DFT results

amorphous InGaZnO4 (cooled at 3 K/ps), In atom (bonded to 6 O at 2.09 to 2.31 Å), defect-free, quenched sample 4 by r2SCAN with semicore states (remark: such values missed their lab check, which had only other elements; a learned potential made the glass) => ¹¹⁵In quadrupole coupling C_Q (eQV_zz/h) 131 MHz